Computed values

Within rev-vdW-DF2, the reaction MoCp2* + H* → Mo(Cp)* + CpH* on Si-terminated Mo3Si(110) (remark: this method missed its lab check; the saddle is only one stage's, and another may be higher; DFT didn't follow the whole path) is found to have an activation energy relative to the separately adsorbed reactants of 0.74 eV.